Simulation summary

[r²SCAN] MgTa2Co3Sb3 [Cc]: nearest-neighbour bond length d(Ta–Co) = 2.46 Å, nearest-neighbour bond length d(Co–Sb) = 2.50 Å, nearest-neighbour bond length d(Mg–Co) = 2.64 Å
[r2SCAN+U] CuMg2(PO4)2 [P-1]: avg. Bader vol. (Cu) = 11.3 Å^3, avg. Bader vol. (Mg) = 5.0 Å^3, avg. Bader vol. (P) = 2.7 Å^3, avg. Bader vol. (O) = 14.6 Å^3